CdHg₃ZnSe₅ (space group Imm2, no. 44), (100) face, 8.5 Å film by HISS → electron affinity 4.4 eV
MoRhPt (space group I4mm, no. 107) by MACE-MPA-0 (machine-learned potential) → formation energy -0.3 eV/atom
Cs3FeBr5 (space group I4/mcm) by DFT-HSE06 → computed widest gap near the Fermi level 3.411 eV, computed gap between filled and empty levels 3.411 eV, largest spin moment on one atom 3.618 μB
Mg₇Sn (space group I4/mmm, no. 139), (100) face, 6.7 Å film by DFT-PBEsol → surface energy 0.8 J/m2
Hf4FeCu3 (space group Pmmm), Cd substituting for Cu (next to 4 Cu, 2 Fe and 8 Hf), 1 in 12 by DFT-r2SCAN (remark: doubtful: the cells may differ in a second way, such as a distortion that only some of them made, so their differences needn't come from the stated change) → substitution energy 0.7 eV
Ti4Fe2PdPtSb4 (space group I-4) by MACE-MPA-0 (machine-learned potential) → transverse speed of sound in a polycrystal 2.434 km/s, elastic Debye temperature 310.8 K
W₂RuSe₄ (space group P1̄, no. 2) by r2SCAN+D3(BJ)-ATM+SOC (remark: doubtful: it includes the strain energy of another functional's geometry) → formation energy -0.5 eV/atom
Sc₄CNSe₂ (space group P2/m, no. 10), scandium-site tantalum (next to 2 C and 1 N), 1 in 16 by DFT-HSE06 → substitution energy 1.6 eV
Cu₄Si₂TeSe₅ (space group P1, no. 1) by PET-OMAD-S (machine-learned potential) → transverse speed of sound in a polycrystal 2.269 km/s, elastic Debye temperature 274.0 K
CoPdP (space group P4/nmm), (100) surface, 3.6 Å film by DFT-r2SCAN (remark: doubtful) → density of states within about 0.2 eV of the Fermi level 0.664 states/eV per atom
MoCo₂Ni (space group I4̄m2, no. 119), (100) face, 7.1 Å film by optB86b-vdW (remark: doubtful: it includes the strain energy of another functional's geometry) → surface energy 3.1 J/m2
In₈PAs₇ (space group R3m, no. 160) by DFT-HSE06 → formation energy -0.4 eV/atom
SrMnP (space group P4/nmm, no. 129), manganese-site iron, 1 in 8 by DFT-PBEsol → substitution energy -0.1 eV
Hf₂ZrC₂N (space group P3m1, no. 156), (112̄0) face, 8.1 Å film by r2SCAN+SOC → work function 3.3 eV
MnRhP (space group Pnma, no. 62), (001) face, 3.5 Å film by DFT-PBEsol → mean distance to the nearest neighbour 2.318 Å, distance between the film's outermost nuclei 2.119 Å, shortest distance between two atoms 2.250 Å
Cs2Ag2HfSe4 (space group C222), neutral Hf vacancy, 36-atom cell by DFT-HSE06 → computed widest gap near the Fermi level 1.699 eV, computed gap between filled and empty levels 0.647 eV, net spin moment of the cell 2 μB, largest spin moment on one atom 0.277 μB
La₃Pt₂Si₄ (space group C2/m, no. 12), (001) face, 8.3 Å film by DFT-r2SCAN → density of states within about 0.2 eV of the Fermi level 0.797 states/eV per atom
chalcopyrite ZnSnSb₂, tin-site phosphorus, 1 in 8 by DFT-r2SCAN (remark: doubtful) → substitution energy 1.1 eV
open-framework Si (Si24) (space group Cmcm), V substituting for Si (site 2 of 3), 1 in 36 by DFT-r2SCAN → substitution energy 2.6 eV
CoPd₂ (space group Immm, no. 71), (001) face, 4.0 Å film by BLYP (remark: doubtful: it includes the strain energy of another functional's geometry) → surface energy 1.2 J/m2
ZrSnS4 (space group Imma) by DFT-r2SCAN → mean electron effective mass 0.27 m_e
Sr₆TaO₈ (space group Fm3̄m, no. 225), strontium-site lead, 1 in 12 by r2SCAN+SOC (remark: doubtful: it includes the strain energy of another functional's geometry) → substitution energy 2.2 eV
Fe₄Al₃, (001)-oriented slab, about 10 Å thick ({100} on the underlying cubic axes), with Si for the outermost Al by DFT-r2SCAN → net magnetic moment 1.4 μB/atom
ZrP₂O₆F₂, isolated sheet by DFT-HSE06 → lattice constant a 5.446 Å, height between the outermost atoms 6.267 Å